At the DD-PBE0 on HSE06 geometries level, Cr on Si's site in diamond cubic Si (space group Fd-3m) (charge 0, spin 1, about Td symmetry, nucleus: Si with 4 Si at 2.35 to 2.36 Å, 5.95 Å from the atom with the most spin, mean of 12 alike) (remark: may be spin-contaminated; the isotropic part lacks core polarization) shows a ²⁹Si a$_{iso}$ of 3.11 MHz and an anisotropic ²⁹Si hyperfine constant b (A∥ = a + 2b) of 0.79 MHz.